Simulation summary

Formula  Symmetry  System  Functional  Remark  Result
reaction Ti(N(CH3)2)* → Ti(CH3NCH2)* + H* on Si-terminated C54-TiSi2(111)  -  -  optB88-vdW//rev-vdW-DF2  the same calculation in rev-vdW-DF2 missed its lab check; the barrier may be too low, as DFT didn't follow the whole path  forward barrier Ea,fwd, referenced to the adsorbed reactant 1.12 eV
methylated amorphous SiO2 (a model of SiOCH), with 2.8 Si-CH3 and 1.4 OH per nm²  -  RuO4 adsorbed on a full inhibitor layer of butanoic acid (bound by nPrCOOH + OH* → C4H7O2* + H2O; 0.7 per nm²), 1.45 nm² cell, gas at 10 Pa  transition-state theory on r2SCAN+rVV10  not checked against measurements; one patch of a glass that a learned potential made; the slab may have a lower form; with estimated vibrations  log10 of the equilibrium fractional coverage by the intact molecule at 250 °C, ignoring reactions -7.8
fluorinated monoclinic HfO2(-111) surface (18.3 F/nm²)  -  O atom (bonded to Mo) of intact adsorbed MoO2Cl2, coverage 0.76 per nm²  PBEsol ΔSCF on r2SCAN+rVV10 geometries  not checked against measurements; the surface is metastable, as it has a lower form; a bond of the surface opens  O 1s binding energy shift relative to O bonded to Mo in gas-phase MoO2Cl2 0.07 eV
monoclinic (P21/c) ZrO2 with Pb on 6.25% of the cation sites and compensating vacancies on 3.12% of the O sites  -  stress-free, one quasi-random Zr30Pb2O62 cell  HSE06 on r2SCAN+rVV10 geometries  not checked against measurements  energy relative to the polar orthorhombic Pca2_1 phase -27.7 meV per formula unit
wurtzite GaN co-doped with Zn (4.17% of cation sites) and Ti (4.17% of cation sites)  -  stress-free, one quasi-random Ga44Zn2Ti2N48 cell, single domain  r2SCAN+rVV10  not checked against measurements  elastic tensor component C11 351 GPa; elastic tensor component C12 138 GPa; elastic tensor component C13 103 GPa; elastic tensor component C33 383 GPa; elastic tensor component C44 92 GPa
dissociative attachment process e + LaFCl2 → Cl + LaFCl⁻ in the gas phase  -  -  CCSD(T)//ωB97X-D3(BJ)  not checked against measurements  thermodynamic threshold (T = 0 K) 3.98 eV
Ru(0001), with a quarter layer of O in hcp hollows (2×2)  -  F atom (in C4F5; bonded to C; F-C 1.31 Å) of reacted hexafluorobutadiene (split into F (on Ru) and C4F5 (on O and Ru)), coverage 0.99 per nm²  PBEsol ΔSCF on r2SCAN+rVV10 geometries  its lab check passed, but had no case like this; other products may be lower  F 1s BE (vs. EF, one-point calibration to experiment) 686.71 eV
a-InGaZnO4 (low density, 4.75 g/cc)  -  O atom (neighbours Zn at 1.96 Å (which has 4 O), Zn at 2.01 Å (4 O), Zn at 2.09 Å (4 O), In at 2.15 Å (3 O); 3.47 Å from the defect) at an O vacancy holding one H (charge 0; as H on metal; the missing O was bonded to 1 In, 1 Ga and 1 Zn; nearest metals In at 1.8 Å, Zn at 2.0 Å, Ga at 2.3 Å, In at 3.7 Å and Zn at 4.1 Å)  LAK on r2SCAN geometries  not checked against measurements; a learned potential made the glass; this form is never the stable one in HSE06  A_iso(¹⁷O) -92.0 MHz; oxygen-17 principal hyperfine parameter A of smallest magnitude -76.0 MHz; ¹⁷O hyperfine coupling Ayy (intermediate-magnitude principal value) -76.0 MHz; principal value of A(¹⁷O) with the largest magnitude -124 MHz
wurtzite AlN  P63mc  vacancy of Al, charge -1, spin 1, about Cs symmetry, nucleus: Al with 4 N at 1.87 to 1.89 Å, 1.87 Å from the atom with the most spin, mean of 2 alike  DD-PBE0 on HSE06 geometries  -  ²⁷Al nuclear quadrupole coupling constant (NQCC) -3.73 MHz; local spin population from Voronoi analysis 0.000 electrons
Au at the Σ5 (310)[001] symmetric tilt grain boundary in fcc Cu  -  substituting on the most compressed Cu site, one solute atom per 0.81 nm²  DFT-r2SCAN  this method missed its lab check  energy of the segregated solute minus that of the solute on a substitutional site in bulk Cu -0.19 eV
wurtzite AlN co-doped with Zn (16.7% of cation sites) and Zr (16.7% of cation sites)  -  (0001) film at -1% biaxial strain, one quasi-random Al32Zn8Zr8N48 cell  r2SCAN+rVV10  -  effective coordination number of nitrogen 3.8; mean N bond length 1.930 Å
Al-terminated CsCl-type NiAl(100) with one surface Al vacancy per cell  -  131 Å² surface cell  PBEsol + Boltzmann transport  the same calculation in r2SCAN missed its lab check on pure metals  1 − p, with p the Fuchs specularity parameter (0 for specular reflection) 0.272; excess resistivity × film thickness per surface, thick-film limit 3.12 μΩ cm nm; diffuse scattering cross-section per defect, σ_diff 32.7 Å²; increase in ρt over the clean surface, normalized to 1 defect per nm² 3.75 μΩ cm nm
gas-phase reaction Te(OMe)2 → Te(OMe) + OMe  -  -  ωB97M(2)//PBE0-D3(BJ)  not checked against measurements  bond dissociation enthalpy, ΔH_298 239.1 kJ mol⁻¹
Si  Fd-3m, no. 227  Ni on an interstitial site at the Shockley partial with a 90° angle between Burgers vector and dislocation line, Burgers vector 1/6⟨112⟩, line along ⟨110⟩, glide plane (111), core structure: glide set, with the double-period reconstruction, one defect per 15.4 Å of line  dielectric-dependent r2SCAN hybrid on r2SCAN geometries  the same calculation in r2SCAN missed its lab check  binding energy to the dislocation in charge state 0 (positive = attractive) 0.63 eV
3C-SiC  F-43m, no. 216  point defect Co_Si, charge +1, no free-carrier scattering, 1e20 defects/cm³, 300 K, relaxation-time approximation  HSE06 (partly with r2SCAN force constants) + T-matrix and Boltzmann transport  the same calculation in r2SCAN missed its lab check on dopants that give free carriers; the defect's scattering is probably a little low; may not be converged in the phonon mesh; from a small supercell, whose images affect the defect strongly  ν at 50% cumulative κL 3.1 THz; mean free path below which phonons carry 50% of the heat 1100 nm
amorphous In-Ga-Zn oxide (In:Ga:Zn = 1:3:6)  -  Ga atom (bonded to 4 O; 3.69 Å from the defect) at an O vacancy holding one H (charge +1; as H on metal; the missing O was bonded to 1 Ga and 2 Zn; nearest metals Ga at 1.8 Å, Zn at 1.9 Å, Zn at 2.3 Å, Zn at 2.6 Å and Ga at 3.3 Å)  LAK on r2SCAN geometries  such values missed their lab check; a learned potential made the glass  ⁷¹Ga quadrupole coupling C_Q (eQV_zz/h) -7.4 MHz
a free-standing (100) film of 8 cation layers cut from tetragonal (P42/nmc) ZrO2  -  indexed on a 3.6 × 3.6 × 5.2 Å cell, with 1 × (O replaced by NH) on each face per 37 Å² cell  LDA on r2SCAN+rVV10 geometries  not checked against measurements  parent-crystal ΔE vs. bulk monoclinic (P21/c) 54.7 meV per cation
adsorbed Cu cluster of size n = 5 on an isolated MoS2 monolayer with a 1/16 fraction of S vacancies in its top S plane  -  unreacted with the surface  DFT-PBEsol  the same calculation in r2SCAN+rVV10 missed its lab check; the flat form isn't level  energy of the heaped or upright form less the flat-lying form -0.83 eV
gaseous TaCl4(dmp)  -  dmp: 3-dimethylaminopropyl  PBE0-D3(BJ)  -  dipole moment μ 4.93 D; HOMO eigenvalue -7.62 eV; calculated HOMO-LUMO separation 4.82 eV; ZPE 459.9 kJ mol⁻¹; molar entropy under standard conditions of pressure, 298 K 514 J/(mol K); strongest infrared absorption peak, harmonic wavenumber 346 cm^-1
clean RuAl(110) surface  -  N atom (in C4H12N2Si; bonded to 2 C and Si) of reacted SiH2(NMe2)2 (split into C4H12N2Si (on Al and Ru) and 2 × H (on Ru)), coverage 1.00 per nm²  RPBE ΔSCF on r2SCAN+rVV10 geometries  its lab check passed, but had no case like this; other products may be lower  N 1s BE (vs. EF, one-point calibration to experiment) 398.25 eV
amorphous Si3N4 with 4.3×10¹⁴ cm⁻² NH2 and 4.3×10¹⁴ cm⁻² NH  -  reaction [C2H3O2]* + HfCp(OMe)3 → OMe* + [C2H3O2]Hf(C5H5)(OMe)2 (HfCp(OMe)3 = (cyclopentadienyl)trimethoxohafnium) at a full inhibitor layer of acetic acid (bound by AcOH + NH2* → C2H3O2* + NH3; 4.3 per nm²), less one molecule per cell,, 1.16 nm² cell  r2SCAN+rVV10  not checked against measurements; its edge-sharing tetrahedra may be unusually reactive; one patch of a glass that a learned potential made; the slab has a lower form  energy of the transition state with respect to the separated reactants 0.58 eV; energy barrier with respect to the adsorbed state 1.59 eV; ΔE_rxn (separated reactants → adsorbed products) -1.15 eV; overall energy change of reaction from isolated reactants to isolated products -0.35 eV
amorphous In-Ga oxide (In:Ga = 3:1)  -  O atom (bonded to 1 In and 2 Ga; 3.20 Å from the defect) at interstitial H (charge -1; as H on metal; nearest metals Ga at 1.5 Å, Ga at 3.0 Å, In at 3.0 Å, Ga at 3.1 Å and Ga at 3.2 Å)  LAK on r2SCAN geometries  such values missed their lab check; a learned potential made the glass; usually not the lowest form at this charge  ¹⁷O C_Q 5.36 MHz
the reaction Ta(N(CH3)2)3(NH3)* → Ta(N(CH3)2)3* + NH3* on N-terminated ε-TaN(10-11)  -  -  rev-vdW-DF2  -  r(Ta···N) of the scissile bond in the transition structure 3.56 Å; rigid-slab imaginary frequency at the first-order saddle point, given as a positive number 88 cm^-1; total net Bader charge of the adsorbed species in the TS geometry 0.04 e; change in forward activation energy on including zero-point energy -0.05 eV
the gas-phase reaction [InCl2(OMe)]2 → 2 InCl2(OMe)  -  -  ωB97M(2)//PBE0-D3(BJ)  not checked against measurements  dissociation enthalpy ΔH at 298 K 241.9 kJ mol⁻¹
HI adsorbed on Mo(110) already carrying 10.7 O adatoms per square nanometre  -  1.12 nm² cell  rev-vdW-DF2  the layer has a lower arrangement that the search missed  shortest I-Mo distance (adsorbate I, surface Mo) 2.86 Å; I-H bond length of the adsorbed species 1.66 Å
atomic H adsorbed on bare Si0.5Ge0.5(100), with buckled dimers (p(2×2))  -  coverage 0.82 per nm²  rev-vdW-DF2//r2SCAN+rVV10  the same calculation in r2SCAN+rVV10 missed its lab check; one random arrangement of the alloy  electronic adsorption energy ΔE_ads, exothermic negative -2.91 eV; binding energy relative to ½ H2 (negative = more stable than ½ H2) -0.49 eV
anatase TiO2 with 2 Ti replaced by Ge in a supercell of 8 formula units  -  one quasi-random cell, stress-free, space group C2/m  HSE06 on r2SCAN+rVV10 geometries  not checked against measurements  calculated band-gap energy 3.7 eV
the reaction Al(N(CH3)2)3* → Al(N(CH3)2)2* + N(CH3)2* on Al-terminated γ-TiAl(110)  -  -  harmonic transition-state theory on RPBE//rev-vdW-DF2  -  decadic logarithm of the forward rate coefficient in s⁻¹ at 200 °C 5.9; decadic logarithm of the forward rate coefficient in s⁻¹ at 300 °C 7.1; decadic logarithm of the forward rate coefficient in s⁻¹ at 400 °C 7.9; log10(k_rev/s⁻¹) at 300 °C, per site at unit coverages 3.0; base-10 logarithm of the reactive sticking coefficient at 300 °C -4.2
OH-terminated amorphous Al2O3 (7.2 OH nm⁻²)  -  reaction O-H* + Mo(NtBu)2(NMe2)2 → O-Mo(NtBu)2(NMe2)* + HNMe2 (Mo(NtBu)2(NMe2)2 = bis(tert-butylimido)bis(dimethylamido)molybdenum) at a full inhibitor layer of (dimethylamino)trimethylsilane (bound by SiMe3(NMe2) + H* → SiC3H9* + C2H7N; 2.7 per nm²), less one molecule per cell,, 1.11 nm² cell, gas at 10 Pa  transition-state theory on rev-vdW-DF2//r2SCAN+rVV10  not checked against measurements; crowded by its periodic images; from a constrained structure, not a true saddle; one patch of a glass that a learned potential made; the slab has a lower form; the true top may be higher; with estimated vibrations  Arrhenius activation energy for reaction from the adsorbed state (250 °C) 0.98 eV; common logarithm of the forward reaction rate coefficient (per second, from the adsorbed state) at 250 °C 0.7
gaseous benzotriazole  -  C atom (bonded to H and 2 C; C-C 1.38 to 1.39 Å), isolated molecule  PBEsol ΔSCF on r2SCAN+rVV10 geometries  -  C 1s photoelectron peak position on a vacuum-referenced binding-energy scale calibrated with one experimental line 290.85 eV; C 1s XPS peak shift in binding energy, referenced to C with 4 bonded H neighbours in CH4 vapour 0.01 eV
oxygen vacancy near the a-SiO2/a-InGaZnO4 interface (model 2)  -  0.5 Å into the amorphous InGaZnO4 from interface 1, total charge +2, reaction: H in the O vacancy + H on a nearby anion → the vacancy + H2  r2SCAN + transition-state theory with a kT/h prefactor  one path at one site in one model; not checked against measurements  base-10 logarithm of the reverse rate constant (s⁻¹) including zero-point energy at 125 °C 2.1; base-10 logarithm of the reverse rate constant (s⁻¹) including zero-point energy at 400 °C 6.7
3C-SiC (F-43m) with Te on 3.7% of the C sites (1.8×10²¹ cm⁻³)  -  periodic array of neutral dopants, at the undoped r2SCAN lattice, no spin-orbit coupling  HSE06 on r2SCAN geometries  this method missed its lab check  optical effective mass m*_opt from rigidly filling the undoped host's conduction band with as many electrons 0.413 m0; unscreened plasma energy of the undoped host in the rigid-band approximation at the same electron concentration 3.46 eV